At the the study of a defect (r2SCAN+rVV10, against HSE06's band edges) level, a Hᵢ center in monoclinic Ag₂CdS₂Se₂Sn [C2, #5] shows a defect's formation energy in mid-gap, under the growth that favours it of 1.03 eV.

At the the study of a defect (r2SCAN+rVV10, against HSE06's band edges) level, a Niᵢ center in monoclinic Ag₂HgS₃SiTe [Cm, #8] shows a defect's formation energy in mid-gap, under the growth that favours it of 1.25 eV and an interstitial's formation energy in mid-gap, from its element of 0.71 eV.

At the the study of a defect (r2SCAN, against HSE06's band edges) level, a Ca_Al center in tetragonal Al₄C₂SSe [I4̄, #82] shows a defect's formation energy in mid-gap, under the growth that favours it of 4.43 eV and a defect's formation energy in mid-gap on its cheapest site, under the growth that favours it of 4.43 eV.

According to the study of a defect (r2SCAN, against HSE06's band edges), a Li_Be center in tetragonal As₄Be₂GeSn [I4̄, #82] has a defect's formation energy in mid-gap, under the growth that favours it of 0.39 eV.

At the the study of a defect (r2SCAN+rVV10, against HSE06's band edges, with one trapped carrier's self-interaction removed) level, a Seᵢ center in monoclinic Cl₉NW₂ [P2₁/c, #14] shows a defect's formation energy in mid-gap, under the growth that favours it of 0.49 eV and an interstitial's formation energy in mid-gap, from its element of 0.49 eV.

At the the study of a defect (r2SCAN+rVV10, against HSE06's band edges) level, a Brᵢ center in tetragonal As₄In₂MgSn [I4̄2m, #121] shows a defect's formation energy in mid-gap, under the growth that favours it of 2.72 eV and an interstitial's formation energy in mid-gap, from its element of 0.86 eV.

According to the study of a defect (r2SCAN+rVV10, against HSE06's band edges), an In_Se center in ε-indium monoselenide [P6̄m2, #187] has a defect's formation energy in mid-gap, under the growth that favours it of 1.85 eV.

According to the study of a defect (r2SCAN, against HSE06's band edges), interstitial Br in CuGaOS [P21/c] has a defect's formation energy in mid-gap, under the growth that favours it of 1.93 eV and an interstitial's formation energy in mid-gap, from its element of 0.85 eV.